Simulation summary

Q: What does vdW-DF-cx give for InBiV2O8 [I-4] (1/1 SL) (remark: doubtful: it includes the strain energy of another functional's geometry)?
A: The enthalpy of formation is -2.17 eV atom⁻¹.